Simulation summary

Im-3m Nb(110) on R-3c RhF3(10-11); r2SCAN+rVV10 with HSE06 band edges (remark: this method failed a lab check: a barrier's change between two metals on one substrate); n-type Schottky barrier: 1.09 eV; p-type Schottky barrier: 2.11 eV
ZrCr₂/H-terminated diamond(111) contact; r2SCAN with HSE06 band edges (remark: this method failed its lab check); n-type Schottky barrier: 3.55 eV; p-type Schottky barrier: 1.75 eV